Simulation summary

We ran r2SCAN meta-GGA on an O vacancy with added F near the interface of amorphous HfO2 on amorphous SiO2 (2.7 Å into the amorphous HfO2 from interface 1) (remark: one site in one model; not checked against measurements) and found that its binding energy with respect to atomic F (positive = exothermic binding), q = +1 → +1 is 6.90 eV and its binding energy with respect to atomic F (positive = exothermic binding), q = 0 → 0 is 6.48 eV.